Calculated properties

## Sn2AuCuSb2 (P-4m2)
r²SCAN+rVV10 results
remark: doubtful: it includes the strain energy of another functional's geometry
AuSnSb–CuSnSb mixing energy (F-43m endmembers as reference): 9.868 meV atom⁻¹